First-principles data

MnPdLaGe2 in No. 119
functional: DFT-PBEsol
net magnetic moment: 0.73 μB per atom

MgMnTeO6 in P312
functional: HSEsol
remark: not the ground state
net magnetic moment: 0.33 μB per atom

FeMgF6 in No. 148
functional: AM05
net magnetic moment: 0.25 μB per atom

hcp Ni in P63/mmc
functional: BEEF-vdW
net magnetic moment: 0.61 μB per atom
lab value: Ni (fcc, Fm-3m): saturation moment per atom 0.6 μB

Co5Fe4 in No. 139
functional: HISS
remark: doubtful: the cell isn't fully relaxed
net magnetic moment: 2.47 μB per atom

SnMnNa2S4 in No. 82
functional: HSE12
net magnetic moment: 0.00 μB per atom

Ni2Co2Ru in No. 166, under biaxial strain of +1.6% in the (0001) plane, other dimensions fixed
functional: DFT-r2SCAN
net magnetic moment: 1.07 μB per atom

MnBaP in No. 129
functional: HSEsol
remark: doubtful: it relaxed to a cell whose proportions differ from the given one's by over 8%
net magnetic moment: 1.34 μB per atom

DyCa2S3 in No. 164
functional: DFT-HSE06
net magnetic moment: 0.68 μB per atom

MoLi2NaF6 in No. 148, uniaxially strained by +3% along [0001], zero transverse strain
functional: optB88-vdW
net magnetic moment: 0.30 μB per atom

RuAg2Br6 in No. 148
functional: TM
net magnetic moment: 0.22 μB per atom

AlFeRuHf in No. 216
functional: optB86b-vdW
net magnetic moment: 0.18 μB per atom